DFT results

According to PBEsol on rescaled r²SCAN geometries, one H atom captured by the Si monovacancy in NiSi2 (Fm-3m, no. 225) (H adjacent to 1 Ni and 1 Si) (remark: not checked against measurements) has a binding energy of interstitial hydrogen to the vacancy excluding ZPE (positive for attraction) of 1.01 eV and an energy released when the vacancy captures an interstitial H atom (positive if exothermic, with r²SCAN zero-point correction) of 0.96 eV.
At the PBEsol on rescaled r²SCAN geometries level, one H atom captured by the B monovacancy in NbB2 (P6/mmm, no. 191) (H at a site neighboring 1 B) (remark: not checked against measurements; the real crystal is probably full of vacancies, unlike this ideal one) shows a binding energy of interstitial hydrogen to the vacancy excluding ZPE (positive for attraction) of 1.53 eV and an energy released when the vacancy captures an interstitial H atom (positive if exothermic, with r²SCAN zero-point correction) of 1.55 eV.